Calculated properties

| Formula | Symmetry | Case | Theory | Remark | Substitution energy [eV] |
|---|---|---|---|---|---|
| AlGa7S2Se6 | P3m1 | Te incorporated on the S sublattice (Te_S) (next to 3 Ga), 1 of 6 replaced | HSE06+D3(BJ) | - | 0.90 |
| Sr2Pt4GaAl3 | C222 | K substituting for Sr, 1 in 6 | HSE06 hybrid DFT | doubtful: it includes the strain energy of another functional's geometry | 1.86 |
| Ge3Si5Sn6 | Cm | Ga incorporated on the Sn sublattice (Ga_Sn) (site 3 of 6), 1 of 18 replaced | PET-OMAD-S+D3(BJ) (machine-learned potential) | - | -0.16 |
| MoP2 | Cmc2_1 | Li incorporated on the Mo sublattice (Li_Mo), 1 of 12 replaced | r²SCAN+rVV10 | - | 2.34 |